Computed values

According to scalar-relativistic CCSD(T), the Ir–Tl pair (neutral atoms, isolated) (lowest-energy state found, with respect to the isolated atoms) (remark: not checked against measurements; lacks spin-orbit coupling, which matters here) has a V(r = 1.2 Å) of 150.8 eV, a V(r = 1.3 Å) of 97.78 eV, a V(r = 1.4 Å) of 63.20 eV, a V(r = 1.5 Å) of 40.53 eV, a V(r = 1.6 Å) of 25.62 eV and a V(r = 2 Å) of 1.999 eV.
According to RPBE//rev-vdW-DF2, CHCHNH(ads) → CHCHN(ads) + H(ads) on NiAl(110) with mixed Al/Ni termination has an energy barrier for the surface reaction from the adsorbed initial state of 1.60 eV.
According to rev-vdW-DF2, SbBr$_3$ on an otherwise clean Cu(111) surface (non-dissociative adsorption, θ = 1.14 nm⁻²) (remark: the same calculation in r2SCAN+rVV10 missed its lab check; at best metastable, as a reacted form is lower in r2SCAN+rVV10) has an adsorption energy E$_{ads}$ (negative = exothermic) of -0.84 eV.
At the r2SCAN ΔSCF on HSE06 geometries level, a Hf atom (bonded to 6 O at 2.00 to 2.32 Å; 0.0 Å from the defect's centre; 2.0 Å into the amorphous HfO2 from the interface) at a regular Hf atom (as a self-trapping site) (charge -2; 2.0 Å into the amorphous HfO2 from the interface) in a stack of amorphous HfO$_2$ film on amorphous SiO$_2$ (remark: atoms' shifts narrowly missed their lab check; one small model of the interface; includes a wider rearrangement of the stack; the frozen core made Hf's shifts 21% too large in test molecules) shows a ΔBE(Hf 4f) vs. the interior mean of defect-free amorphous HfO$_2$ of -1.86 eV.
According to ωB97M-V//ωB97X-D3(BJ), gaseous Rh(iPr-amd)(CO) (name: carbonyl(N,N'-diisopropylacetamidinato)rhodium) (remark: not checked against measurements; spin-contaminated) has a vertical detachment energy of the anion of 1.66 eV.
At the CCSD(T)//ωB97X-D3(BJ) level, gaseous IrO2 (name: iridium dioxide) (remark: not checked against measurements) shows a vertical ionisation energy (VIE) of 10.59 eV, an adiabatic ionization energy of 10.35 eV, an EA (vertical) of 3.48 eV, an adiabatic electron affinity (EA_a) of 3.59 eV and a vertical detachment energy of the anion of 3.57 eV.
According to scalar-relativistic r2SCAN, the Ti–Y pair (neutral atoms, isolated) (lowest-energy electronic solution found, head-on encounter, energy as E$_{CM}$) (remark: not checked against measurements; r2SCAN's free Ti atom has a configuration that isn't the lowest in CCSD(T)) has a distance of closest approach at 1 eV of 1.845 Å, a distance of closest approach at 3 eV of 1.724 Å, a distance of closest approach at 10 eV of 1.535 Å, a distance of closest approach at 30 eV of 1.314 Å, a distance of closest approach at 100 eV of 1.046 Å and a distance of closest approach at 300 eV of 0.810 Å.
At the RPBE//rev-vdW-DF2 level, the reaction IrCp(CO)2(g) + 5/6 O3(g) → Ir(s) + 5/6 CpH(g) + 17/6 CO(g) + 5/6 O2(g) (remark: this method missed its lab check, putting depositions too far uphill) shows a ZPE-uncorrected reaction energy (electronic energies only) of -0.78 eV, a free energy change of the reaction at 200 °C, 1 bar of each gas of -2.83 eV, a free energy change of the reaction at 300 °C, 1 bar of each gas of -3.23 eV and a free energy change of the reaction at 400 °C, 1 bar of each gas of -3.61 eV.
According to LAK on r2SCAN geometries, a Zn atom (bonded to 5 O; 3.66 Å from the defect) at interstitial H (charge -1; as H on metal; nearest metals Zn at 1.7 Å, Zn at 1.7 Å, Ga at 2.6 Å, Zn at 2.7 Å and Ga at 3.0 Å) in amorphous indium gallium zinc oxide with an atomic ratio of In:Ga:Zn = 1:3:6 (remark: such values missed their lab check; a learned potential made the glass; usually not the lowest form at this charge) has a zinc-67 quadrupolar coupling C_Q of -20.9 MHz.
According to r2SCAN+rVV10, ZrO$_2$ (polar orthorhombic, Pca2_1) co-doped with La on 12.5% and Ti on 6.25% of cation sites, with charge-compensating vacancies on 3.12% of the O sublattice (at zero stress, single quasirandom Zr$_{26}$La$_4$Ti$_2$O$_{62}$ supercell without domain walls, tensor axes: 1 long axis, 3 along P (P = 0 in fluorite)) (remark: the polar phase is strongly distorted) has a clamped-ion elastic constant C33 of 416 GPa.
At the optB88-vdW//rev-vdW-DF2 level, the reaction SiBr* + H* → HBr* + Si* on Si-terminated hexagonal MoSi2(10-11) (remark: not checked against measurements) shows a reaction energy relative to isolated adsorbed species, without coadsorbate interactions of 1.33 eV.
At the harmonic transition-state theory on r2SCAN+rVV10//rev-vdW-DF2 level, the reaction BH3* + Cl* → BH2* + HCl* on Mo(110) precovered with 5.3 Cl per nm² (1.12 nm² cell) (remark: the same calculation in rev-vdW-DF2 missed its lab check on clean surfaces' barriers; the layer rearranges into a higher form than its reference, and a lower one may exist) shows a log10 of the forward rate constant in s⁻¹ at 200 °C, per site at unit coverages of -7.6, a log10 of the forward rate constant in s⁻¹ at 300 °C, per site at unit coverages of -3.7 and a log10 of the forward rate constant in s⁻¹ at 400 °C, per site at unit coverages of -1.0.